Calculated properties

Compound & Space group & System & Theory & Remark & Result \\
\hline
amorphous In-Ga-Zn oxide (In:Ga:Zn = 5:1:3) & - & Zn atom (bonded to 4 O; 3.86 Å from the defect) at interstitial H (charge +1; as a hydroxyl; nearest metals Zn at 2.4 Å, Ga at 2.4 Å, In at 2.4 Å, In at 2.5 Å and Zn at 2.6 Å) & r²SCAN & not checked against measurements; a learned potential made the glass; without the cell's charged background, about 0.2 eV higher per unit of positive charge; with the core hole its sign may differ & ΔE_B(Zn 1s, initial state) with respect to the pristine-film Zn average 0.42 eV; initial-state chemical shift of the Zn 1s XPS binding energy from the same atom's defect-free value 0.04 eV \\
amorphous InGaZnO_x (In/Ga/Zn molar ratio 2/1/3) & - & O atom (bonded to 1 Ga and 2 Zn; 3.11 Å from the defect) at an O vacancy holding one H (charge -1; as H on metal; the missing O was bonded to 2 In, 1 Ga and 1 Zn; nearest metals In at 1.8 Å, In at 2.2 Å, Ga at 2.4 Å, Zn at 2.8 Å and Zn at 3.4 Å) & HSE06 on r²SCAN geometries & such values missed their lab check; a learned potential made the glass; it may ionize in a larger cell; metals trap two of the electrons, and in HSE06 such forms are almost never as stable as charge +1; includes a lasting rearrangement of the glass & oxygen-17 quadrupolar coupling C_Q 3.26 MHz \\
clean surface of Al₂O₃ in the amorphous phase & - & C atom (in C2H6Ga; bonded to 3 H and Ga; one of 2 alike) of reacted GaMe3 (split into C2H6Ga (on O) and CH3 (on Al)), θ = 0.90 nm⁻² & PBEsol ΔSCF on r²SCAN+rVV10 geometries & its lab check passed, but had no case like this; one small patch, and a learned potential made the glass; other products may be lower & binding energy E_b of the carbon 1s level with respect to the vacuum level of the surface without adsorbates (calibrated to one measured line) 289.26 eV \\
W & Im3̄m, No. 229 & ordered alloy with Y substituting for 1 of 16 W atoms, uncharged W₁₅Y ordered cell, symmetry Pm-3m, pulled along [100] under uniaxial stress & r²SCAN & - & lateral strain normal to both the tensile axis and [010] at 15% elongation -4.3 %; lateral strain normal to both the tensile axis and [010] at 17.5% elongation -5.1 % \\
reaction SiCl* → Cl* + Si* on Si-terminated tetragonal WSi2(112) precovered with 14.5 Si per nm² & - & 1.24 nm² of surface per periodic cell & RPBE//rev-vdW-DF2 & the surface itself rearranges; the search may have missed a lower arrangement of the layer & E_a,rev (from separately adsorbed products) 1.23 eV; transition-state energy relative to that on the clean surface, both referenced to the gas phase 0.26 eV \\
reaction H₂O₂ + Hf(OH)(OSiH₃)₃ → Hf(OH)(OOH)(OSiH₃)₂ + SiH₃(OH) in aqueous solution & - & undissociated species, c = 1 mol/L, pure H2O as implicit solvent only & r²SCAN-D4/SMD//B3LYP-D4 & checked against only a few measurements & G(products) − G(reactants) at 25 °C 6.6 kJ mol⁻¹ \\
Zn on Hf's site near the interface of amorphous HfO2 on amorphous InGa3Zn2O8 & - & 0.9 Å into the amorphous HfO2 from interface 2, at a site bonded to 6 O, Fermi level at the VBM of amorphous InGa3Zn2O8, against hcp Zn and hcp Hf & r²SCAN & one site in one model; not checked against measurements & formation energy for a defect charge of 0 8.62 eV; formation energy for a defect charge of -1 9.40 eV; formation energy for a defect charge of -2 10.05 eV \\
amorphous InGaZnO4 with 6.9 OH per nm² & - & C atom (in C6H14O2Ti; bonded to H, O and 2 C; one of 2 alike) of the adsorbed product of the step O-H* + O-Ti(OiPr)3* → (O)2Ti(OiPr)2* + iPrOH (earlier: Ti(OiPr)4 binds at O-H and loses OiPr as iPrOH), coverage 0.86 per nm² & r²SCAN ΔSCF on r²SCAN+rVV10 geometries & not checked against measurements; one small patch, and a learned potential made the glass; the surface is metastable, as it has a lower form; the product may have lower forms & core-level C 1s binding-energy shift (relative to C bonded to H, O and 2 C in gaseous Ti(OiPr)4) -0.47 eV; initial-state part of the C 1s shift (relative to C bonded to H, O and 2 C in gaseous Ti(OiPr)4) 0.21 eV; final-state (screening) part of the C 1s shift (relative to C bonded to H, O and 2 C in gaseous Ti(OiPr)4) -0.68 eV \\
C interstitial near the Al₂O₃/4H-SiC(0001) interface & - & Al₂O₃/4H-SiC interface #2 (C-face, (0001̄)), 1.7 Å on the amorphous Al₂O₃ side, neighbours 1 Al + 2 O for q = 0 and 2 Al + 1 O for q = -4 & HSE06 & one site in one model; involves a charge that breaks a bond of the interface's own; the defect moves or rebonds away from this site & net spin moment of the cell at charge -3 1 Bohr magnetons; C–O bond length, the shortest bond of the C atom, in charge state -3 1.200 Å; IAO-based partial atomic charge on C at total charge -3 0.07 e; max. Hirshfeld spin per atom (C, q = -3) 0.43 Bohr magnetons \\
interfacial Ni in Mo(110)/bcc Ta(110) matched in a coincidence cell & - & one impurity atom per 0.63 nm², near-coincidence match of 9:8 surface cells, in-plane rotation 19.5°, misfit accommodated by straining the tantalum 1.1% and 1.1% & r²SCAN & this method missed its lab check; an idealized interface, with no sites tried inside the Ta; an atom of the conductor has entered the other material & Rice-Wang strengthening energy per solute atom (positive = strengthening, negative = embrittling), solute remaining on the Mo surface -0.37 eV; Δ(2γ_int), solute on the Mo fracture surface -0.09 J m-2 \\
cubic diamond (C) & - & substitutional molybdenum dopant (Mo_C), relaxed off-site Mo configuration, +2 charge state & r²SCAN & - & on-site force constant of Mo along the softest direction 34.9 eV/Å²; on-site IFC of Mo (intermediate axis) 67.5 eV/Å²; on-site force constant of Mo along the stiffest direction 67.5 eV/Å² \\
amorphous Si₃N₄ slab bearing 4.3 NH₂ and 4.3 NH per square nanometer of surface & - & etch step (*N)2(*NH)SiF + H2O(g) → (*N)2SiF(OH)···*NH2 (H2O adding across the Si-N back bond (to *NH)), at the Si initially bonded to F (1.61 Å) and three N (1.70, 1.78 and 1.82 Å), 1.16 nm² cell & RPBE//r²SCAN+rVV10 & not checked against measurements; one patch of a glass that a learned potential made; one site of one small amorphous model; the surface is metastable, as it has a lower form & adsorption energy of the pre-reaction complex (negative if exothermic) -0.22 eV \\
t-phase ZrO₂ (space group P42/nmc) with 6.25 cation% Sn & - & in-plane lattice fixed to the polar phase's (001) plane at -2% biaxial strain, most stable orientation of this phase, one Zr₃₀Sn₂O₆₄ special quasirandom structure & r²SCAN & not checked against measurements & one third of the trace of the optical dielectric tensor 4.99 \\
reaction Ni(cyclo[CCHCHCHCH])(Cp)* → Ni(Cp)* + cyclo[CCHCHCHCH]* on Ni/Si-terminated NiSi(010) (axes b < a < c) & - & - & optB88-vdW//rev-vdW-DF2 & the same calculation in rev-vdW-DF2 missed its lab check; an adsorbate's ring lies on the surface, and has nearly left its metal; the surface itself rearranges; the barrier may be far too high, as the path may not begin at the reactant's lowest pose & energy barrier for the surface reaction from the adsorbed initial state 0.47 eV \\
H₃PO₄-mediated Si-O bond rupture of Si((CH₂)₃NH₂)(OH)₂-OSiH₃ in aqueous solution, a cluster model of a low-dielectric-constant film or silane monolayer & - & 3 additional explicit water molecules, 1 M etchant, associative mechanism & ωB97M-V/SMD//B3LYP-D4 & this method missed its lab check & Gibbs free energy of association of the separated reactants into the reactant complex at 25 °C -22.3 kJ mol⁻¹; Gibbs free energy of the intermediate (adduct) relative to the separated reactants at 25 °C 11.7 kJ mol⁻¹; Gibbs free energy of TS2 (Si–O bond cleavage with H transfer) relative to the separated reactants at 25 °C 32.1 kJ mol⁻¹; product-complex free energy at 25 °C, referenced to the free reactants -23.7 kJ mol⁻¹ \\
gas-phase ligand exchange Ir(acac)(cod) + SiH(CH3)3 → IrH(cod) + Si(CH3)3(OC(CH3)(CHC(CH3)(O))) & - & acac: acetylacetonate, cod: 1,5-cyclooctadiene & r²SCAN-D4//ωB97X-D3(BJ) & not checked against measurements; one step's saddle wasn't found in DFT & TS enthalpy at 298 K relative to separated reactants (singlet pathway, step 2 of 2) 97.2 kJ mol⁻¹ \\
cubic magnesium zinc selenide MgZn₃Se₄ & P4̄3m, No. 215 & indium substitutional on magnesium (In_Mg), ordered alloy, elemental reference states for all atomic chemical potentials & r²SCAN with HSE06 band edges & not checked against measurements & defect formation energy E^f for a mid-gap Fermi level 1.41 eV; equilibrium charge state for a mid-gap Fermi level 1 e \\
a bilayer of BiTeCl (Cl-Bi-Te from the bottom) on BiTeCl (Te-Bi-Cl from the bottom) in AbC BcA stacking & - & sites lettered from the bottom, anions in capitals & rev-vdW-DF2 & not checked against measurements & interlayer shear phonon frequency with the layers treated as rigid 15.1 cm⁻¹; wavenumber of the rigid-layer breathing mode 23.3 cm⁻¹ \\
SiIOCH(CH₃)₂* on Si/Ti-terminated Ti₅Si₃(0001) & - & - & rev-vdW-DF2 & the program warned about an electronic state & Si–I bond distance in the adsorbate 2.65 Å \\
gaseous SiCl2(NEtMe) & - & name: dichloro(ethylmethylamido)silicon & binary-encounter-Bethe (BEB) theory on G0W0 levels//ωB97X-D3(BJ) & not checked against measurements & position of the maximum in the electron ionisation cross-section 70 eV \\
bare hexagonal La2O3(0001) & - & ordered monolayer of the amine C6H7N (R-NH2 → RNH2*, R = phenyl), 2.99 molecules per nm², 2 per cell & rev-vdW-DF2 & this kind of calculation missed its lab check; such tilts were far too large & tail tilt ⟨θ⟩ from the surface normal 61.5 degrees \\
the aqueous cleavage of the W-O bond of WO2(OH)-OWO2OH (a cluster model of WO3) by HF2⁻ & - & 4 further explicit waters, etchant at 1 mol/L, a path on which the metal first binds the new group & ωB97M-V/SMD//B3LYP-D4 & this method missed its lab check; the metal has fewer neighbors than in many solids, so may react far more easily than its film; the metal may hold too few waters; ωB97M-V's barriers on metals are below measured ones; forms with a further bridge, which can be much lower, were left out & electronic part (gas phase) of the Gibbs activation barrier at 25 °C 23.5 kJ mol⁻¹; implicit solvation contribution to the free energy barrier at 25 °C 46.8 kJ mol⁻¹; ΔZPVE term in ΔG‡ (25 °C) -13.3 kJ mol⁻¹; thermal correction to ΔH‡ at 25 °C (ZPE not included) -2.3 kJ mol⁻¹; −TΔS contribution to ΔG‡ at 25 °C 2.1 kJ mol⁻¹ \\
Al₂SiO₅/GaN(0001) stack & - & N atom (bonded to 1 H at 1.01 Å and 3 Ga at 1.95 to 1.96 Å; bonded to the added H; 6.4 Å into the GaN from the interface at the N face (000-1) of GaN) at interstitial H (charge +1; 5.4 Å into the GaN from the interface at the N face (000-1) of GaN) in a stack & HSE06 ΔSCF & atoms' shifts narrowly missed their lab check; one small model of the interface & defect-induced shift in the N 1s binding energy of the same atom 1.27 eV \\
monoclinic Ga₂O₃ & - & bismuth substitutional on gallium (Bi_Ga), neutral defect on the octahedrally coordinated Ga site, orientation-averaged & r²SCAN + T-matrix and Boltzmann transport & this method missed its lab check & defect density required to reduce the lattice thermal conductivity by 10% at room temperature 1.2e+19 per cm³; defect density required to reduce the lattice thermal conductivity by 50% at room temperature 2.4e+20 per cm³ \\